Simulation summary

crystal & symmetry & method & result \\
\hline
Zr₂MnFe & P4/mmm, no. 123 & r²SCAN & L* (CIELAB colour) 74; CIE a* 1; CIE 1976 b* coordinate -1; chroma C* 2 \\
Y5Ru2Bi & I4/mcm & r²SCAN & ε′(633 nm) 1.3; ε2 at 633 nm 20 \\
K₂CuPt₂O₆ & C2/m, no. 12 & r²SCAN+U & potassium 3p occupation number per atom 5.9; occupied K 3p band centre relative to the VBM -13.08 eV; copper 3d occupation number per atom 9.2; occupied Cu 3d band centre relative to the VBM -3.52 eV; platinum 5d occupation number per atom 7.7; occupied Pt 5d band centre relative to the VBM -3.56 eV \\
NbV2Ir3 & P4/mmm & r²SCAN & average interband ε₂ between 800 and 2500 nm 30 \\
Fe₂CoPtN & P4/mmm, no. 123 & r²SCAN & resistivity–mean free path product along the worst axis 15.3 ×10⁻¹⁶ Ω m²; current spin polarization -9 % \\
ScAl₃ (scandium trialuminide) & P6₃/mmc, no. 194 & r²SCAN & reflectivity for light of wavelength 450 nm 60 %; reflectivity for light of wavelength 550 nm 59 %; reflectivity for light of wavelength 633 nm 61 %; reflectivity for light of wavelength 650 nm 61 % \\
Hf₄MnPd₃ & P4/mmm, no. 123 & r²SCAN & volume 17.4 Å³ per atom \\
TlAs₃O₈ & P3̄, no. 147 & r²SCAN & formation energy per atom -1.22 eV per atom \\
KAlF₄ (potassium aluminum tetrafluoride) & P4/mbm, no. 127 & r²SCAN & electron effective mass 0.55 m_0 \\
Ag3Mo2O8 & Cmce & r²SCAN & Ag 4d contribution to N(EF) in states per eV per Ag atom 0.46; Mo 4d contribution to N(EF) in states per eV per Mo atom 0.043; O 2p contribution to N(EF) in states per eV per O atom 0.11 \\
topaz-type Al₂GeO₄F₂ & - & HSE06 & calculated Eg (direct) 6.47 eV; calculated band-gap energy (incl. SOC) 6.47 eV \\
Hf₃Pd₂Al₄ & C2/m, no. 12 & r²SCAN & elastic modulus c46 2.0 GPa \\
U₂SeS & R3̄m, no. 166 & r²SCAN & ε′(633 nm) -3.3; ε2 at 633 nm 13 \\
HfTa₁₄Nb & Cmmm, no. 65 & r²SCAN & position of the reflectivity dip 530 nm; minimum reflectance of the dip 35 % \\
AgHfGeO₅ & C2/c, no. 15 & r²SCAN & zz component of the Ag electric-field-gradient tensor in its principal axis system -5.98 ×10²¹ V/m²; Ag quadrupolar asymmetry parameter ηQ 0.98; zz component of the Hf electric-field-gradient tensor in its principal axis system 13.2 ×10²¹ V/m²; Hf quadrupolar asymmetry parameter ηQ 0.98; size of the Hf NMR quadrupolar coupling CQ 1073 MHz; highest Hf NQR frequency 206 MHz \\
Y₅PtBi₂ & Pnma, no. 62 & r²SCAN+rVV10 & formation energy per atom -0.98 eV per atom \\